We ran r²SCAN on HSE06 geometries on the hafnium–hafnium complex (HfAl–HfAl) in wurtzite aluminium nitride [P6_3mc] (charge +1, spin 1/2, about Cs symmetry, nucleus: Al with 4 N at 1.85 to 1.90 Å, 3.24 Å from the atom with the most spin) and found that its quadrupole coupling eQVzz/h of ²⁷Al is -3.62 MHz and its net spin on the atom (in its Voronoi cell) is 0.007 electrons.